Task: estimate the HSE06 result for LiCuF$_{4}$ (P2$_{1}$/c).
Answer: computed smallest valence-to-conduction band separation at the same k-point 3.46 eV

Task: estimate the HSE06 result for LiScSe2 (C2/m).
Answer: computed smallest valence-to-conduction band separation at the same k-point 1.49 eV

Task: estimate the HSE06 result for pyrochlore Lu2Ge2O7 (Fd-3m).
Answer: computed smallest valence-to-conduction band separation at the same k-point 5.49 eV, ρ$_{calc}$ 8.52 g/cm^3 and energy relative to competing phases 6 meV per atom

Q: What does HSE06 give for MgSbSe$_{2}$Br (C2/m)?
A: The computed smallest valence-to-conduction band separation at the same k-point is 2.37 eV.